{"formula": "pseudomorphic Zn on Zr(0001)", "xc": "RPBE", "remark": "the same calculation in r2SCAN+rVV10 missed its lab check on wetting; the slab's magnetism may be an artefact", "energy per atom to add monolayer 1 from the unstrained bulk metal (negative if it wets) [eV]": -0.35, "energy per atom to add monolayer 2 from the unstrained bulk metal [eV]": 0.00, "energy per atom to add monolayer 3 from the unstrained bulk metal [eV]": 0.00, "change in surface energy from the first monolayer, against the bulk metal [J/m²]": -0.61, "binding energy per atom of the first monolayer against free atoms (positive if bound) [eV]": 1.09, "energy per atom to bury the first monolayer under the substrate's top layer [eV]": 0.36}
{"formula": "amorphous indium gallium zinc oxide with an atomic ratio of In:Ga:Zn = 3:1:1", "case": "O atom (neighbours Ga at 1.87 Å (which has 4 O), In at 2.13 Å (5 O), In at 2.16 Å (5 O)), defect-free, quenched sample 4, 1 eV broadening, energy scale calibrated to ZnO's measured peak", "xc": "r²SCAN with a full core hole", "remark": "not checked against measurements; a learned potential made the glass", "peak cross-section of the O K-edge absorption (1st of 3 peaks) [Mb]": 1.10, "peak cross-section of the O K-edge absorption (2nd of 3 peaks) [Mb]": 0.49, "peak cross-section of the O K-edge absorption (3rd of 3 peaks) [Mb]": 0.46}
{"formula": "a-Al2O3 (7.2 OH/nm²)", "case": "I atom (bonded to Si) of intact adsorbed SiI4, coverage 0.90 per nm²", "xc": "HSE06 ΔSCF on r²SCAN+rVV10 geometries", "remark": "its lab check passed, but had no case like this; one small patch, and a learned potential made the glass; the surface is metastable, as it has a lower form; at best metastable, as a reacted form is lower", "core-level I 3d5/2 binding energy (from the vacuum level of the adsorbate-free surface, calibrated to one measured line) [eV]": 623.48}
{"formula": "single gas-phase pair of neutral Sn and Lu atoms", "case": "lowest electronic state found, head-on collision, by centre-of-mass energy", "xc": "scalar-relativistic r²SCAN", "remark": "not checked against measurements", "distance of closest approach (at 1 eV) [Å]": 2.136, "distance of closest approach (at 3 eV) [Å]": 2.015, "distance of closest approach (at 10 eV) [Å]": 1.784, "distance of closest approach (at 30 eV) [Å]": 1.528, "distance of closest approach (at 100 eV) [Å]": 1.234, "distance of closest approach (at 300 eV) [Å]": 0.973}
{"formula": "the aqueous cleavage of the Ge-O bond of Ge(OH)2F-OSiH3 (a cluster model of SiGe's oxide) by H3PO4", "case": "3 further explicit waters, etchant at 1 mol/L, an alternative to the lowest path found, associative path", "xc": "r²SCAN-D4/SMD//B3LYP-D4", "remark": "this method missed its lab check", "Gibbs energy barrier at 25 °C (largest rise from the reactants or any minimum reached first) [kJ/mol]": 53.3}
{"formula": "V_O near the interface of an amorphous Al2O3 layer on bixbyite In2O3(001)", "case": "0.0 Å into the amorphous Al2O3 from interface 2, total charge 0, reaction: the O vacancy + H2 → 2 H on its cations", "xc": "RPBE", "remark": "one path at one site in one model; not checked against measurements", "energy of the initial state relative to the neutral site alone and H2 in the gas [eV]": 1.75, "energy of the transition state relative to the neutral site alone and H2 in the gas [eV]": 2.08, "energy of the final state relative to the neutral site alone and H2 in the gas [eV]": 1.43}
{"formula": "nitrogen incorporated in place of oxygen in an amorphous oxide of In, Ga and Zn in the atomic ratio 1:1:4", "case": "at an O site originally bonded to Ga at 1.85 Å, Ga at 1.85 Å, Zn at 1.92 Å", "xc": "HSE06", "remark": "a learned potential made the glass; not checked against measurements, and a related check on crystals missed; one site in one model", "transition level above valence band (+1/-1) [eV]": 1.45}
{"formula": "intermediate in the gas-phase formation of NbH(CH3)3Cl and AlH2Cl from Nb(CH3)3Cl2 and AlH3 via ligand exchange", "case": "singlet, with both the old and the new bonds", "xc": "ωB97X-D3(BJ)", "entropy at 298 K and 1 bar relative to the separated reactants [J/(mol K)]": -159.3, "Nb-Al distance (additional bond between the two reactants) [Å]": 3.10, "Nb-Al Mayer bond order (additional bond between the two reactants)": 0.24, "total Hirshfeld charge on the first reactant's atoms [e]": 0.10}
{"formula": "gaseous Zr(MeCp)(OMe)⁻", "case": "doublet, anion of: methoxo(methylcyclopentadienyl)zirconium", "xc": "ωB97M-V//ωB97X-D3(BJ)", "remark": "a ground state's spin is unsure", "electronic energy of the quartet relative to the doublet [eV]": 0.26}
{"formula": "clean TiN(100)", "case": "reaction MoCl5 → MoCl4* + Cl* at a full inhibitor layer of hexanethiol (bound by HexSH → C6H13S* + ½ H2; 5.6 per nm²), less one molecule per cell,, 1.78 nm² cell, gas at 10 Pa", "xc": "transition-state theory on rev-vdW-DF2//r²SCAN+rVV10", "remark": "not checked against measurements; from a constrained structure, not a true saddle; the adsorbed precursor is ionized, so this holds only at about one per cell; the inhibitors move aside, over an unknown barrier; the top may be a constrained point on the way into the layer; with estimated vibrations", "Arrhenius activation energy of the reaction from the adsorbed state (400 °C) [eV]": 0.69, "log10 of the rate constant of the reaction from the adsorbed state in s⁻¹ (400 °C)": 7.0}
{"formula": "gas-phase dissociative ionization e⁻ + FeCpCl(CO) → FeCl(CO) + Cp⁺ + 2 e⁻", "xc": "PBE0-D3(BJ)//ωB97X-D3(BJ)", "remark": "not checked against measurements; a ground state's spin is unsure", "thermochemical threshold energy at 0 K [eV]": 10.61}
{"formula": "beta-Si3N4", "sg": "P63/m", "case": "Cr on Si's site, charge +1, spin 1/2, about Cs symmetry, nucleus: Cr with 4 N at 1.77 to 1.79 Å, part of the defect and with the most spin", "xc": "r²SCAN on HSE06 geometries", "remark": "transition-metal guests' couplings missed their lab check; the orbital term is left out, and may be large; in a test radical the isotropic part was over 25% off the all-electron value", "axial ⁵³Cr hyperfine coupling b (A∥ = a + 2b) [MHz]": -19.8}
{"formula": "Co1 Si1", "sg": "P213", "case": "(210) face, outer planes as cut: CoSi/Co/Si/CoSi at depths of 0.0/0.2/0.3/0.4 Å", "xc": "r²SCAN+rVV10//rev-vdW-DF2", "remark": "not checked against measurements", "work function [eV]": 4.78, "expt.": "Co1 Si1 (P213): work function = 4.87 eV (polycrystal)"}
{"formula": "GaN(0001) with an overlayer of Al2O3", "case": "O atom (bonded to 3 Al at 1.79 to 2.17 Å; 5.1 Å from the defect's centre; 4.7 Å into the amorphous Al2O3 from the interface at the N face (000-1) of GaN) at an O vacancy (charge 0; 4.8 Å into the amorphous Al2O3 from the interface at the Ga face (0001) of GaN) in a stack", "xc": "HSE06", "remark": "one small model of the interface; the glass has partly ordered", "intrinsic-atomic-orbital (IAO) charge of O (ground state) [e]": -0.89}
{"formula": "corundum-type Ga2O3", "case": "Y_Ga center, neutral, 1e20 defects/cm³, averaged over directions", "xc": "r²SCAN + T-matrix and Boltzmann transport", "remark": "this method missed its lab check", "lattice thermal conductivity at 200 K [W/(m K)]": 22.9, "lattice thermal conductivity at 400 K [W/(m K)]": 10.6, "lattice thermal conductivity at 600 K [W/(m K)]": 7.09}
{"formula": "single gas-phase pair of neutral Os and Au atoms", "case": "lowest electronic state found, relative to the separate atoms", "xc": "scalar-relativistic LDA", "remark": "not checked against measurements", "interaction energy (1 Å apart) [eV]": 319.8, "interaction energy (1.1 Å apart) [eV]": 196.8}
{"formula": "acetone adsorbed on Si0.5Ge0.5(100)-(2×1), with one H on each dimer atom", "case": "coverage 0.82 per nm², reacted: C3H7O (with H from the surface, on Si)", "xc": "r²SCAN+rVV10", "remark": "not checked against measurements; one random arrangement of the alloy; other products may be lower", "reactive adsorption energy from the gas (negative if exothermic) [eV]": -1.78}
{"formula": "InGaZnO4 (amorphous, quench rate = 3 K/ps)", "case": "Zn atom (bonded to 4 O; 3.60 Å from the defect) at interstitial H (charge -1; as a hydroxyl; nearest metals Ga at 2.4 Å, Zn at 2.5 Å, Ga at 2.5 Å, Zn at 2.7 Å and Zn at 2.8 Å)", "xc": "HSE06 on r²SCAN geometries", "remark": "such values missed their lab check; a learned potential made the glass; it may ionize in a larger cell; metals trap two of the electrons, and in HSE06 such forms are almost never as stable as charge +1; includes a lasting rearrangement of the glass", "quadrupole coupling C_Q of ⁶⁷Zn [MHz]": 12.2}
{"formula": "oxygen vacancy with incorporated nitrogen near the interface between amorphous HfO2 and the amorphous In3GaZn2O8 beneath it", "case": "0.5 Å into the amorphous In3GaZn2O8 from interface 1", "xc": "HISS", "remark": "one site in one model; a lower structure may be missing; includes a wider rearrangement of the stack; not checked against measurements", "binding energy (positive if bound) relative to a free N atom (charge +2 before and after) [eV]": 2.88, "binding energy (positive if bound) relative to a free N atom (Fermi level at the VBM of amorphous In3GaZn2O8) [eV]": 6.68, "binding energy (positive if bound) relative to a free N atom (Fermi level at mid-gap of amorphous In3GaZn2O8) [eV]": 3.49}
{"formula": "C", "sg": "Fd-3m", "case": "interstitial H, net spin 0 μB at charge +1 and 1 μB at charge 0", "xc": "r2SCAN", "remark": "from an extrapolated curve; such barriers missed their lab check, and real ones can be far lower", "classical capture barrier from the configuration-coordinate curves (electron capture at charge +1) [eV]": 1.08}
{"formula": "monoclinic HfO2", "sg": "P21/c", "case": "Co_Hf center, charge -1, spin 2, about C1 symmetry, nucleus: O with 1 Co at 1.93 Å and 2 Hf at 2.07 to 2.12 Å, 1.93 Å from the atom with the most spin", "xc": "HSE06", "isotropic ¹⁷O hyperfine coupling a [MHz]": -18.5, "axial ¹⁷O hyperfine coupling b (A∥ = a + 2b) [MHz]": 3.97, "quadrupole coupling eQVzz/h of ¹⁷O [MHz]": -2.70, "field-gradient asymmetry η": 0.23, "net spin on the atom (in its Voronoi cell) [electrons]": 0.182, "net s spin on the atom (in its PAW sphere) [electrons]": 0.010}
{"formula": "CsCl-type NiAl", "case": "r2SCAN structure", "xc": "LAK + Boltzmann transport with a constant mean free path", "remark": "not checked against measurements", "transverse orbital magnetoresistance Δρ/ρ (averaged over three axes, with field times mean free path at 100 T nm) [%]": 0.50, "transverse orbital magnetoresistance Δρ/ρ (averaged over three axes, with field times mean free path at 1000 T nm) [%]": 12, "longitudinal orbital magnetoresistance Δρ/ρ (averaged over three axes, with field times mean free path at 100 T nm) [%]": 0.11, "longitudinal orbital magnetoresistance Δρ/ρ (averaged over three axes, with field times mean free path at 1000 T nm) [%]": 4.8}
{"formula": "hydroxylated monoclinic ZrO2(-111) with 4.5×10¹⁴ cm⁻² bridging OH groups", "case": "reaction O-Zr(C5H5)(NMe2)2* + H2O → O-Zr(C5H5)(NMe2)(OH)* + HNMe2 (co-reactant's ligand exchange; following O-H* + ZrCp(NMe2)3 → O-Zr(C5H5)(NMe2)2* + HNMe2; the grafted Zr is bonded to two O of the surface), 1.33 nm² cell", "xc": "r²SCAN+rVV10", "Bader charge of the reacting N atom at the transition state [e]": -1.23, "Bader charge of the reacting O atom at the transition state [e]": -1.27, "Bader charge of the reacting H atom at the transition state [e]": 0.57}
{"formula": "wurtzite GaN with Zn on 16.7% of the cation sites and Ti on 16.7% of the cation sites", "case": "(0001) film at 0% biaxial strain, one quasi-random Ga32Zn8Ti8N48 cell, single domain", "xc": "r²SCAN+rVV10", "clamped-ion piezoelectric constant e33 [C/m²]": -1.03, "internal-strain part of the piezoelectric constant e33 [C/m²]": 2.00, "clamped-ion elastic constant C33 [GPa]": 417}